A (11-20) slab of GaAlPSb in R3m (8.2 Å thick) was studied in GGA-PBE (remark: doubtful: it includes the strain energy of another functional's geometry), where its surface energy equals 0.49 J/m^2.

A (11-20) slab of Al<sub>2</sub>Cu in P-3m1 (4.3 Å thick) was studied in r²SCAN, where its average nearest-neighbor distance equals 2.522 angstrom, its film thickness t from the outermost nuclear positions equals 2.802 angstrom and its smallest interatomic separation equals 2.489 angstrom.